Computed values

[r²SCAN on HSE06 geometries] wurtzite aluminum nitride in P6_3mc, Zr-vacancy pair (Zr(Al)–V(Al)), charge 0, spin 1, about Cs symmetry, nucleus: N with 4 Al at 1.89 to 1.90 Å, 2.89 Å from the atom with the most spin, mean of 2 alike: ¹⁴N nuclear quadrupole coupling constant = -0.05 MHz, ∫(ρ↑ − ρ↓) dV over the atom's Voronoi cell = 0.042 electrons
[ωB97X-D3(BJ)] the product complex of the gas-phase abstraction Ru(CH3)Cp(CO)2 + O → Ru(CH2)Cp(CO)2 + OH, triplet: d(C–H) for the bond broken by the reaction = 1.97 Å, carbon-hydrogen bond order from Mayer analysis for the bond that the reaction breaks = 0.16, O–H separation for the bond created by the reaction = 1.00 Å, Mayer bond order (MBO) of the O–H bond created during the reaction = 0.90
[r2SCAN meta-GGA] wurtzite GaN in P63mc, P on N's site next to interstitial H, net spin 1 μB at charge 0 and 0 μB at charge -1, in a metastable form at charge -1 (remark: one charge is never the lowest (negative U); such values missed their lab check): spectral width of the emission at T = 0 K (h⁺ capture, initial q = -1) = 0.41 eV
[r2SCAN meta-GGA] gallium oxide (Ga2O3) in R-3c, corundum structure, uniaxial tension along [0001], all other stress components relaxed: true stress σ at a tensile strain of 1% = 3.17 GPa, true stress σ at a tensile strain of 2.5% = 7.69 GPa, true stress σ at a tensile strain of 5% = 15.3 GPa, true stress σ at a tensile strain of 7.5% = 22.8 GPa, true stress σ at a tensile strain of 10% = 30.1 GPa
[r2SCAN meta-GGA] HCl-modified Si(100) (6.8 HCl nm⁻² added to the bare p(2×2) buckled-dimer surface), recoil ejection of H from the surface, 1.18 nm² slab at 0 K, H launched along the outward normal from 1.87 Å below the top atom, 1 bond to substrate Si (remark: this method missed its lab check on differences between elements' cohesive energies): E_removal (neutral H to infinite separation, unrelaxed) = 3.45 eV
[rev-vdW-DF2] CF2CCHC(CF2)O on the θ-CuAl2(101) surface terminated by Al and Cu (remark: this method missed its lab check): E_form using H2O, CH4, HF and H2 gases as references = 8.37 eV
[TASK] N in place of O near the interface of amorphous SiO2 atop amorphous InGaZnO4 in model 2, d_int = 1.5 Å (in a-InGaZnO4, from interface #1) (remark: one site in one model; a metastable level in HSE06; the glass itself may hold the carrier; the defect moves or rebonds away from this site; an unsure charge correction; the same calculation in HSE06 missed its lab check): defect level (+4/+3) above EV of a-InGaZnO4 = 1.87 eV
[RPBE//rev-vdW-DF2] reaction Ti(CH3)2Cp2(g) + Si2H6(g) → TiSi2(s) + 4 CH3CCH(g) + 3 H2(g) (remark: this method missed its lab check, putting depositions too far uphill): E_elec(products) − E_elec(reactants) = 4.86 eV, reaction Gibbs energy at 200 °C with all gaseous species at partial pressures of 1 bar = 0.91 eV, reaction Gibbs energy at 300 °C with all gaseous species at partial pressures of 1 bar = 0.17 eV, reaction Gibbs energy at 400 °C with all gaseous species at partial pressures of 1 bar = -0.57 eV
[r²SCAN+rVV10] (100) facet of LiF, reaction Li(OiPr)* → Li vacancy + Li(OiPr)(g) at a top Li atom (originally bonded to 5 F), cell area 1.18 nm² (remark: not checked against measurements): ΔE_des of the etch product = 3.88 eV
[r²SCAN ΔSCF on r²SCAN+rVV10 geometries] bare Ti(0001), surface Ti atom (bonded to 9 Ti, and to O and Ru of the adsorbate; 0.2 Å below the adsorbate-free surface's top heavy atom; one of 2 alike) beside reacted RuO4 (split into ORu (on Ti) and 3 × O (on Ti)), coverage 0.84 per nm² (remark: its lab check passed, but had no case like this; other products may be lower): Ti 2p3/2 core-level binding energy relative to EF (calibrated against one experimental peak) = 453.62 eV, Ti 2p3/2 BE shift from the substrate signal = -0.11 eV, initial-state component of the Ti 2p3/2 binding energy shift with respect to the substrate line = -0.24 eV, final-state contribution to the Ti 2p3/2 core-level shift relative to the substrate peak = 0.13 eV
[rev-vdW-DF2 on r²SCAN+rVV10 geometries] vitreous GeO2, one N2 molecule, deepest energy well in a single cell, centered 3.22 Å from the closest atom of the undisturbed matrix, with a closest contact of 3.02 Å between N and O (remark: not checked against measurements; a learned potential made the glass): ΔE_sol (free gas → dissolved state, negative if exothermic) = -0.29 eV
[r²SCAN+rVV10] orthorhombic (Pca2_1) Hf0.5Zr0.5O2(001) ferroelectric capacitor with N-terminated TiN(111) electrodes at zero bias, 8 cation planes thick, ordered alloy, rock-salt TiN strained to fit the film, abrupt single-domain model, polarization counted from cubic fluorite, with 1 O added for each outermost cation at its top interface, polarized toward the top interface, planes counted from the interface that the polarization points away from (remark: not checked against measurements; an electrode reconstructed): electronic density of states D(EF) in cation layer 1 = 0.00033 per eV per cation, electronic density of states D(EF) in cation layer 2 = 1.9e-05 per eV per cation, electronic density of states D(EF) in cation layer 3 = 1.2e-06 per eV per cation, electronic density of states D(EF) in cation layer 4 = 1.1e-07 per eV per cation, electronic density of states D(EF) in cation layer 5 = 2.3e-07 per eV per cation, electronic density of states D(EF) in cation layer 6 = 2.8e-06 per eV per cation
[rev-vdW-DF2] SiH3SiHSiH3* on Si-terminated tetragonal WSi2(112) with W* preadsorbed at 18.5 nm⁻², A = 1.24 nm² (remark: an adsorbate has partly split; an adsorbed state may be short-lived; the layer is metastable): shortest adsorbate-to-substrate Si–W bond distance = 2.55 Å, shortest adsorbate-to-substrate H–W bond distance = 1.78 Å, longest intra-adsorbate Si-H bond length = 1.81 Å, r_max(Si–Si), adsorbate-internal bonds = 2.68 Å
[rev-vdW-DF2] a-InGaZnO4 with 6.9 surface OH sites per nm², band of the O-H stretch of weakly hydrogen-bonded OH bonded to Ga (one mode per cell) at the reacting site before the step O-H* + O-AlMe2* → (O)2AlMe* + CH4 (earlier: AlMe3 monomer binds at O-H and loses Me as CH4), simulation cell of 1.2 nm² (remark: such values missed their lab check in r2SCAN+rVV10; one small patch, and a learned potential made the glass): harmonic vibrational frequency = 3633 cm^-1
[r2SCAN meta-GGA] amorphous Ga-Zn oxide (Ga:Zn = 2:1), Ga atom (bonded to 4 O; 3.78 Å from the defect) at interstitial H (charge -1; as a hydroxyl; nearest metals Ga at 2.3 Å, Zn at 2.4 Å, Ga at 2.5 Å, Ga at 2.5 Å and Zn at 2.7 Å) (remark: not checked against measurements; a learned potential made the glass; metals trap two of the electrons; includes a lasting rearrangement of the glass; without the cell's charged background, about 0.2 eV higher per unit of positive charge; with the core hole its sign may differ): Ga 1s XPS binding energy shift (initial-state approximation) referenced to the mean of all Ga sites in the defect-free film = 0.10 eV, initial-state chemical shift of the Ga 1s XPS binding energy from the same atom's defect-free value = -0.03 eV
[LAK on r²SCAN geometries] amorphous In-Ga-Zn oxide (In:Ga:Zn = 2:1:3), O atom (bonded to 1 In and 3 Zn; 3.58 Å from the defect) at interstitial H (charge +1; as a hydroxyl; nearest metals Zn at 2.4 Å, Zn at 2.5 Å, Zn at 2.6 Å, Ga at 2.9 Å and Zn at 3.2 Å) (remark: such values missed their lab check; a learned potential made the glass; includes a lasting rearrangement of the glass): NQCC C_Q for ¹⁷O = -1.79 MHz